DFT results

r²SCAN gives SnSi4Ge5 [I-4m2] a bulk modulus K of 77 GPa.

MACE-MPA-0 (machine-learned potential) predicts that Ru4PtCu4Al3 [Cm] (-1% biaxial strain in the (001) plane) has a strain energy of 2.346 meV/atom and an average in-plane normal stress (+ tensile, − compressive) of -2.882 GPa.

GW (G0W0@PBE) gives ZrSSe [P3m1] a calculated VBM–CBM gap of 1.06 eV. When ZrSSe (P-3m1) is measured, the band gap is 1.46 eV (single crystal, n-type, approximate).

Stillinger-Weber (force field) gives wurtzite GaN [P63mc] (+1% uniaxial strain along [1-100]) a strain energy of 1.005 meV/atom and a uniaxial stress (+ tensile, − compressive) of 2.825 GPa.

GGA-PBEsol predicts that Ni3Si [Pm-3m] (on the lattice of Ni3Ge) (remark: without LO-TO splitting) has a top zone-centre optical mode of 296 cm^-1.

SevenNet-0 (machine-learned potential) gives a sheet of TaSTe a minimum optical phonon frequency ω_min at the Γ point (imaginary modes negative) of 73.81 cm^-1.

GGA-PBEsol predicts that Mg6SSe5 [P3m1] has a G_VRH of 14.91 GPa, a polycrystalline Young's modulus (Hill) of 40.60 GPa, a single-crystal elastic constant C11 of 70.81 GPa, a single-crystal elastic constant C12 of 41.71 GPa and a single-crystal elastic constant C13 of 36.45 GPa.

MACE-MPA-0+D3(BJ) (machine-learned potential) gives 2H-tin(IV) sulfide a mean atomic volume of 22.2 Å³ per atom.